RPBE ΔSCF on r²SCAN+rVV10 geometries run on bare Pd(111), surface Pd atom (bonded to 9 Pd, and to C of the adsorbate; 0.1 Å above the adsorbate-free surface's top heavy atom; one of 2 alike) beside intact adsorbed Mo(CO)6, coverage 0.95 per nm² (remark: its lab check passed, but had no case like this; at best metastable, as a reacted form is lower) finished: BE(Pd 3d5/2) relative to the Fermi edge with single-line experimental calibration = 335.84 eV, binding energy offset of the palladium 3d5/2 photoemission peak from the substrate's own peak = 0.75 eV